First-principles data

crystal  symmetry  case  method  result  lab value
Be3 Nb2 Pd1  P6$_3$/mmc  -  r²SCAN  density 7.03 g/cm³; formation energy with respect to competing phases 46 meV/atom; E$_{coh}$ 5.00 eV atom⁻¹; electronic density of states at the Fermi level N(E$_F$) 0.66 per eV per atom  -
Ir3 Mg2 Ta1  P$\bar{3}$m1  -  r²SCAN  density 14.75 g/cm³; formation energy with respect to competing phases -19 meV/atom; E$_{coh}$ 6.11 eV atom⁻¹  -
hexagonal La$_2$O$_3$  -  -  r²SCAN+rVV10  density 6.66 g/cm³; formation energy with respect to competing phases -453 meV/atom; E$_{coh}$ 7.14 eV atom⁻¹  density 6.51 g/cm³ (theoretical full density), cohesive energy 6.98 eV per atom (atomization enthalpy at 298 K, from measured heats, thermochemical cycle)
Cu2 Se3 Sn1 Te1 Zn1  Cm  -  r²SCAN+rVV10  density 5.83 g/cm³; formation energy with respect to competing phases 30 meV/atom; E$_{coh}$ 3.40 eV atom⁻¹  -
Co13Ga3  Amm2  -  r²SCAN  density 8.92 g/cm³; formation energy with respect to competing phases 49 meV/atom; E$_{coh}$ 4.39 eV atom⁻¹; electronic density of states at the Fermi level N(E$_F$) 0.46 per eV per atom  -
Ca1 Si1  Pnma  without spin polarization  r²SCAN  density 2.39 g/cm³; E$_{coh}$ 3.98 eV atom⁻¹; electronic density of states at the Fermi level N(E$_F$) 0.333 per eV per atom  Ca1 Si1 (phase not stated): density 2.39 g/cm³ (orthorhombic)
Ca3 Mg1 O32 V12  C2/m  -  HSE  density 3.36 g/cm³; formation energy with respect to competing phases 29 meV/atom  -
As3 Be3 Sc1  R$\bar{3}$  -  r²SCAN+rVV10  density 4.29 g/cm³; formation energy with respect to competing phases -16 meV/atom; E$_{coh}$ 4.19 eV atom⁻¹  -
Bi1 O4 Sc1  P2/c  -  GGA-PBEsol  density 7.00 g/cm³; formation energy with respect to competing phases 49 meV/atom  -
B4 Mo5 V1  P4/m  -  r²SCAN  density 8.60 g/cm³; formation energy with respect to competing phases 12 meV/atom; E$_{coh}$ 6.25 eV atom⁻¹; electronic density of states at the Fermi level N(E$_F$) 0.44 per eV per atom  -
Ba1 Cd1 S2  Pnma  -  r²SCAN+rVV10  density 4.95 g/cm³; formation energy with respect to competing phases 12 meV/atom; E$_{coh}$ 4.06 eV atom⁻¹  -
Rh2ZnGe  Fm-3m  -  r²SCAN  density 10.59 g/cm³; formation energy with respect to competing phases 49 meV/atom; E$_{coh}$ 4.56 eV atom⁻¹; electronic density of states at the Fermi level N(E$_F$) 0.35 per eV per atom  -